Simulation summary

## Ti8C5 [R-3m], (01-12) surface
r²SCAN results
r2SCAN-calculated energy of nondissociative adsorption of H2O: -0.82 eV

## monoclinic Pd5B2(11-1) [C2/c, No. 15]
r²SCAN results
r2SCAN-calculated energy of nondissociative adsorption of H2O: -0.51 eV

## hexagonal In2Bi(11-20) [P6_3/mmc, No. 194]
r²SCAN results
r2SCAN-calculated energy of nondissociative adsorption of H2O: -0.19 eV

## rock salt titanium monocarbide(100) [Fm-3m, No. 225]
r²SCAN results
r2SCAN-calculated energy of nondissociative adsorption of H2O: -0.57 eV

## cubic Li2InBi(111) [Fm-3m, No. 225]
r²SCAN results
r2SCAN-calculated energy of nondissociative adsorption of H2O: -0.72 eV

## rhombohedral TiNbC2(01-18) [R-3m, No. 166]
r²SCAN results
r2SCAN-calculated energy of nondissociative adsorption of H2O: -0.62 eV

## ZrAl3-type Pd3Tl(114)
r²SCAN results
r2SCAN-calculated energy of nondissociative adsorption of H2O: -0.39 eV

## orthorhombic HfPd5(010) [Cmmm, No. 65]
r²SCAN results
r2SCAN-calculated energy of nondissociative adsorption of H2O: -0.34 eV

## cubic TiTaRu2(110) [Fm-3m, No. 225]
r²SCAN results
r2SCAN-calculated energy of nondissociative adsorption of H2O: -0.99 eV

## Ti2Nb3C5 [Immm], (001) surface
r²SCAN results
r2SCAN-calculated energy of nondissociative adsorption of H2O: -0.64 eV

## orthorhombic Sc7As2Te2(010) [Imm2, No. 44]
r²SCAN results
r2SCAN-calculated energy of nondissociative adsorption of H2O: -1.22 eV

## Sr3Ni2In3 [C2/m], (100) surface
r²SCAN results
r2SCAN-calculated energy of nondissociative adsorption of H2O: -0.80 eV